BaCuSn (P-6m2) by MVS → electronic DOS in a window of about ±0.2 eV centered on the Fermi energy 0.599 states/eV per atom, average Fermi velocity 4.953 10⁵ m/s
PdCo8 (I4/mmm, #139), +3% equibiaxial strain in (001) by DFT-r2SCAN → volume 12 Å³/atom
Ag3In2GaO6 (C2/m) by OFR2 (remark: doubtful) → directional harmonic mean hole mass ⟨1/mh*⟩⁻¹ 0.849 m0
RuAl5 (I4/mcm, #140) by SevenNet-l3i5 (machine-learned potential) → G_VRH 28.77 GPa, polycrystalline Young's modulus (Hill) 79.07 GPa, elastic stiffness c11 132.9 GPa, elastic stiffness c12 89.68 GPa, elastic stiffness c13 74.95 GPa, elastic stiffness c33 208.2 GPa
In2Ga2PSbAs2 (Pm, #6), at the lattice parameters of In2Al2PSbAs2 by PET-OMat-S (machine-learned potential) → lowest ω_opt(Γ) (< 0 if imaginary) 49.75 cm⁻¹
Lu3InC2F4 (Cm, #8) by DFT-PBEsol → G_VRH 58.23 GPa, polycrystalline Young's modulus (Hill) 145.2 GPa, ν_VRH 0.247, speed of sound (longitudinal, polycrystalline) 4.388 km/s, polycrystalline transverse sound velocity 2.545 km/s
BaOsO3 (Pm-3m), at 8 GPa by BEEF-vdW → volume 13 Å³/atom
TiNbMnRu (Cmm2, #35) by AM05 → electronic DOS in a window of about ±0.4 eV centered on the Fermi energy 0.412 states/eV per atom
Mg2Hg2ZnS5 (R3m) by DFT-r2SCAN → lowest ω_opt(Γ) (< 0 if imaginary) 19.03 cm⁻¹
TiSiS4 (I41/amd) by TASK (remark: doubtful) → me* 1.69 m0
HfRu2Sb (P4/mmm, #123) by WC → theoretical VBM–CBM gap 0.0 eV
TaAl2 (P4/mmm, #123) by DFT-PBEsol → theoretical VBM–CBM gap 0.0 eV